Simulation summary

With DFT (PBE), we obtain for the (11-20) surface of PdNi in P-6m2 (5.4 Å film) an electron work function of 4.70 eV.
Calculations on a thin (110)-oriented layer of intermetallic CrCo (roughly 9 Å in thickness, a {100} face of the cubic parent, outermost chromium substituted with tungsten) with DFT (PBE) yield an electron work function of 4.29 eV.
With DFT (PBEsol), we obtain for the (110) facet of Cu (t_film = 5.0 Å) an electron work function of 4.57 eV. In the lab, it shows a work function of 4.56 eV (single crystal, (110) face, recommended from several methods).
With rev-vdW-DF2, we obtain for the (11-20) facet of rhombohedral ZrHfCN in R3m, #160 (t_film = 8.1 Å) an electron work function of 3.47 eV.
With DFT-LDA, we obtain for a sheet of NiGaS2Cl2 (remark: doubtful) an electron work function of 5.90 eV.
Calculations on the (010) surface of LiMg2Sn in Cm (10.0 Å film) with DFT (PBE) yield an electron work function of 3.25 eV.
Calculations on the (11-20) surface of InCu2Sb in P-6m2 (12.6 Å film) with DFT (PBEsol) yield an electron work function of 4.42 eV.
With vdW-DF-cx, we obtain for the (110) facet of orthorhombic intermetallic Ta3MoCo2 in Fmm2, #42 (t_film = 8.5 Å) an electron work function of 4.51 eV.
Calculations on the (010) facet of orthorhombic intermetallic Ba2Bi3 in Immm, #71 (t_film = 7.8 Å) with revPBE+D3(BJ) yield an electron work function of 3.77 eV.
Calculations on the (100) facet of tetragonal ordered MgSn0.5Si0.5N2 in I-4, #82 (t_film = 11.8 Å) with SCAN yield an electron work function of 5.46 eV.
Calculations on indium at the platinum position (next to 3 Se and 3 Te) in a sheet of ordered PtS0.5SeTe0.5 (site fraction 1/8) with PBE+D3(BJ) (remark: doubtful) yield an electron work function of 5.17 eV.
Calculations on the (100) facet of C49 TiSi2 in Cmcm, #63 (t_film = 5.3 Å) with r2SCAN meta-GGA yield an electron work function of 4.34 eV. In experiments on TiSi2 (Fddd), the work function is 3.95 eV.
With DFT (PBEsol), we obtain for a (0001) film of MgAl2 (about 7 Å thick ({111} on the underlying cubic axes), with Cd for the outermost Al) (remark: doubtful) an electron work function of 4.14 eV.
With DFT (PBEsol), we obtain for the (100) facet of tetragonal Co2NiSi6 (cobalt nickel silicide) in I4/mmm, #139 (t_film = 7.5 Å) an electron work function of 5.08 eV.
Calculations on the (11-20) facet of rhombohedral NbSbF in R3m, #160 (t_film = 7.6 Å) with DFT (PBEsol) yield an electron work function of 4.83 eV.
With DFT (PBEsol), we obtain for the (10-10) surface of NiAg in R-3m (3.9 Å film) an electron work function of 4.89 eV.